DFT results

Within SG4, a LaNb2Al4(100) slab (I4/mmm) (3.5 Å film) (remark: doubtful: it includes the strain energy of another functional's geometry) is found to have a surface energy γ of 2.0 J m-2.